Task: estimate the r2SCAN+U+rVV10 result for Tl₂FeAuCl₆ in I4/mmm, No. 139.
Answer: density 5.76 g/cm³ and energy above competing phases 78 meV/atom

Experiment gives CaZn2As2 (P-3m1) a density of 5.06 g/cm³ (CaAl2Si2 type, X-ray density, X-ray diffraction).
Q: What does PBE give for CaZn₂As₂ in P3̄m1, No. 164?
A: The density is 4.99 g/cm³, the energy above competing phases is -79 meV/atom and the cohesive energy is 2.67 eV/atom.

Task: estimate the r2SCAN result for La₃Lu₄Th₄ in I4/mmm, No. 139.
Answer: density 9.57 g/cm³, energy above competing phases 48 meV/atom, cohesive energy 4.76 eV/atom and states at Fermi level 1.42 per eV per atom

Task: estimate the r2SCAN result for K₂AgSbS₄ in I4̄, No. 82.
Answer: density 3.18 g/cm³, energy above competing phases 13 meV/atom and cohesive energy 3.14 eV/atom

Experiment gives FeMoO4 (β (MnMoO4 type, monoclinic), C2/m) a density of 4.368 g/cm³ (X-ray density).
Q: What does r2SCAN+U give for FeMoO₄ in I4₁md, No. 109?
A: The density is 5.47 g/cm³ and the energy above competing phases is 25 meV/atom.

Task: estimate the r2SCAN+rVV10 result for Ba₄Mo₉S₂₂ in P1, No. 1.
Answer: density 4.72 g/cm³, energy above competing phases 48 meV/atom and cohesive energy 5.01 eV/atom

Task: estimate the r2SCAN result for Lu₆VSb₂ in P6̄, No. 174.
Answer: density 9.55 g/cm³, energy above competing phases 89 meV/atom, cohesive energy 4.44 eV/atom and states at Fermi level 0.60 per eV per atom

Task: estimate the r2SCAN result for TiMnAl in Imma, No. 74.
Answer: density 4.68 g/cm³, cohesive energy 4.15 eV/atom and states at Fermi level 0.77 per eV per atom

Task: estimate the r2SCAN result for PaPt2Ga in P63/mmc.
Answer: density 15.14 g/cm³, cohesive energy 6.15 eV/atom and states at Fermi level 0.68 per eV per atom

Task: estimate the r2SCAN result for Mn3SnC in Pm-3m.
Answer: density 7.16 g/cm³, energy above competing phases -27 meV/atom, cohesive energy 4.21 eV/atom and states at Fermi level 0.77 per eV per atom

Q: What does r2SCAN+U give for LiNi₂FeO₄ in Imma, No. 74?
A: The density is 5.65 g/cm³ and the energy above competing phases is 30 meV/atom.

Q: What does r2SCAN+U give for Ca₂CrSbO₆ in P2₁/m, No. 11?
A: The density is 5.05 g/cm³ and the energy above competing phases is 29 meV/atom.